DFT results

Calculations on Ca2CuGe2Si (Fmmm) with r2SCAN yield an elastic constant (C11) of 186 GPa, an elastic constant (C12) of 17.7 GPa, an elastic constant (C13) of 48.3 GPa, an elastic constant (C22) of 100 GPa, an elastic constant (C23) of 18.4 GPa and an elastic constant (C33) of 182 GPa.

Calculations on Sm₂Tl (Pmmn) with r2SCAN yield an elastic constant (C44) of 24.6 GPa, an elastic constant (C55) of 15.2 GPa and an elastic constant (C66) of 31.7 GPa.

With r2SCAN, we obtain for HfTiMoPd (P4mm) an elastic constant (C11) of 263 GPa, an elastic constant (C12) of 134 GPa, an elastic constant (C13) of 109 GPa, an elastic constant (C33) of 272 GPa, an elastic constant (C44) of 42.6 GPa and an elastic constant (C66) of 51.6 GPa.

Calculations on Y6NiSe5 (C2/m) with r2SCAN yield an elastic constant (C44) of 52.3 GPa, an elastic constant (C55) of 54.5 GPa, an elastic constant (C66) of 45.1 GPa, an elastic constant (C15) of -13.4 GPa, an elastic constant (C25) of 13.3 GPa and an elastic constant (C35) of -1.1 GPa.

Calculations on Mg₂VO₃ (P3̄m1) with r²SCAN+U yield an elastic constant (C11) of 323 GPa, an elastic constant (C12) of 85.9 GPa, an elastic constant (C13) of 95.1 GPa, an elastic constant (C33) of 354 GPa, an elastic constant (C44) of 135 GPa and an elastic constant (C14) of 2.5 GPa.

With r2SCAN, we obtain for PuNi₄ (C2/m) an elastic constant (C46) of 9.7 GPa.

With r2SCAN, we obtain for CaBi2O3(TeO3) (R3) an elastic constant (C11) of 104 GPa, an elastic constant (C12) of 86.6 GPa, an elastic constant (C13) of 22.5 GPa, an elastic constant (C33) of 31.2 GPa, an elastic constant (C44) of 30.3 GPa and an elastic constant (C14) of -5.6 GPa.

Calculations on BiTeSe (C2/m) with r²SCAN+rVV10 (remark: elastically unstable) yield an elastic constant (C11) of 32.3 GPa, an elastic constant (C12) of 18.5 GPa, an elastic constant (C13) of 13.5 GPa, an elastic constant (C22) of 57.1 GPa, an elastic constant (C23) of 9.5 GPa and an elastic constant (C33) of 59.1 GPa.

With r2SCAN, we obtain for Mg5Ag2 (Ibam) an elastic constant (C11) of 85.1 GPa, an elastic constant (C12) of 47.1 GPa, an elastic constant (C13) of 37.5 GPa, an elastic constant (C22) of 81.0 GPa, an elastic constant (C23) of 27.8 GPa and an elastic constant (C33) of 88.0 GPa.

With r2SCAN, we obtain for AgGa₄Sn (C2/m) an elastic constant (C46) of 1.2 GPa.

With r²SCAN+rVV10, we obtain for Ru₂TeSe₃ (Pm) an elastic constant (C46) of 10.7 GPa.

With r2SCAN, we obtain for Sc₂PdAg (Fm3̄m) an elastic constant (C11) of 141 GPa, an elastic constant (C12) of 86.9 GPa and an elastic constant (C44) of 37.4 GPa.

With r2SCAN, we obtain for Li₄PbO₄ (Cmcm) an elastic constant (C44) of 42.8 GPa, an elastic constant (C55) of 40.8 GPa and an elastic constant (C66) of 43.5 GPa.

With r²SCAN+U, we obtain for La₂CoO₅ (P1) an elastic constant (C45) of -2.4 GPa, an elastic constant (C46) of -0.3 GPa and an elastic constant (C56) of -0.2 GPa.

Calculations on BaFeBP₂O₉ (P1̄) with r²SCAN+U yield an elastic constant (C11) of 150 GPa, an elastic constant (C12) of 59.3 GPa, an elastic constant (C13) of 66.2 GPa, an elastic constant (C22) of 145 GPa, an elastic constant (C23) of 79.9 GPa and an elastic constant (C33) of 128 GPa.

Calculations on CoSb2-type IrN₂ with r2SCAN yield an elastic constant (C44) of 156 GPa, an elastic constant (C55) of 206 GPa, an elastic constant (C66) of 176 GPa, an elastic constant (C15) of 16.6 GPa, an elastic constant (C25) of -29.7 GPa and an elastic constant (C35) of -73.3 GPa.

Calculations on Mg₄TeSe₃ (R3m) with r²SCAN+rVV10 yield an elastic constant (C11) of 73.5 GPa, an elastic constant (C12) of 35.6 GPa, an elastic constant (C13) of 31.0 GPa, an elastic constant (C33) of 79.3 GPa, an elastic constant (C44) of 13.4 GPa and an elastic constant (C14) of 6.7 GPa.

Calculations on CuMnF6 (R-3) with r²SCAN+U yield an elastic constant (C15) of -3.6 GPa.

Calculations on Er₂Fe₂Si₂C (C2/m) with r2SCAN yield an elastic constant (C46) of -0.7 GPa.

With r²SCAN+rVV10, we obtain for BiAsS₃ (Pnma) an elastic constant (C44) of 9.7 GPa, an elastic constant (C55) of 8.1 GPa and an elastic constant (C66) of 22.0 GPa.

Calculations on Rb₂Ag₂GeS₄ (C2/c) with r²SCAN+rVV10 yield an elastic constant (C11) of 34.5 GPa, an elastic constant (C12) of 15.6 GPa, an elastic constant (C13) of 15.9 GPa, an elastic constant (C22) of 39.9 GPa, an elastic constant (C23) of 20.0 GPa and an elastic constant (C33) of 44.1 GPa.

Calculations on Zr₄NiP (P4/mcc) with r2SCAN yield an elastic constant (C11) of 207 GPa, an elastic constant (C12) of 115 GPa, an elastic constant (C13) of 84.2 GPa, an elastic constant (C33) of 204 GPa, an elastic constant (C44) of 74.0 GPa and an elastic constant (C66) of 23.8 GPa.

With r2SCAN, we obtain for La2MgAl3 (R-3m) an elastic constant (C11) of 115 GPa, an elastic constant (C12) of 32.4 GPa, an elastic constant (C13) of 32.4 GPa, an elastic constant (C33) of 124 GPa, an elastic constant (C44) of 44.3 GPa and an elastic constant (C14) of -1.5 GPa.

Calculations on Fe₂Co₅ (C2/m) with r2SCAN yield an elastic constant (C46) of 1.8 GPa.

Calculations on BaZnSn (P4/nmm) with r2SCAN yield an elastic constant (C11) of 68.3 GPa, an elastic constant (C12) of 17.8 GPa, an elastic constant (C13) of 21.8 GPa, an elastic constant (C33) of 50.1 GPa, an elastic constant (C44) of 17.6 GPa and an elastic constant (C66) of 36.0 GPa.

Calculations on ZrPtPb (F4̄3m) with r2SCAN yield an elastic constant (C11) of 203 GPa, an elastic constant (C12) of 99.6 GPa and an elastic constant (C44) of 63.9 GPa.

With r2SCAN, we obtain for ZrCoRuGa (F4̄3m) an elastic constant (C11) of 288 GPa, an elastic constant (C12) of 105 GPa and an elastic constant (C44) of 96.7 GPa.

Calculations on Sr3Ca3Ga4 (Amm2) with r2SCAN yield an elastic constant (C44) of 1.9 GPa, an elastic constant (C55) of 23.9 GPa and an elastic constant (C66) of 23.1 GPa.

Calculations on cubic PbZrO₃ with r2SCAN yield an elastic constant (C11) of 324 GPa, an elastic constant (C12) of 94.0 GPa and an elastic constant (C44) of 69.7 GPa. Measurements on it find a C11 of 180 GPa (cubic perovskite, single crystal, paraelectric phase, just above Tc, slightly clamped, Brillouin light scattering) and a C44 of 62.6 GPa (cubic perovskite, single crystal, paraelectric phase, close to the antiferroelectric transition temperature, Brillouin light scattering).

With r²SCAN+rVV10, we obtain for TaWSeS₃ (Pm) an elastic constant (C11) of 219 GPa, an elastic constant (C12) of 56.8 GPa, an elastic constant (C13) of 8.9 GPa, an elastic constant (C22) of 222 GPa, an elastic constant (C23) of 8.2 GPa and an elastic constant (C33) of 50.7 GPa.

With r²SCAN+U, we obtain for Sr₂FeO₄ (I4/mmm) an elastic constant (C11) of 216 GPa, an elastic constant (C12) of 70.4 GPa, an elastic constant (C13) of 85.2 GPa, an elastic constant (C33) of 226 GPa, an elastic constant (C44) of 66.6 GPa and an elastic constant (C66) of 83.6 GPa.

With r2SCAN, we obtain for LaCu₄P₃ (P4/nmm) an elastic constant (C11) of 171 GPa, an elastic constant (C12) of 81.8 GPa, an elastic constant (C13) of 87.5 GPa, an elastic constant (C33) of 183 GPa, an elastic constant (C44) of 72.9 GPa and an elastic constant (C66) of 66.4 GPa.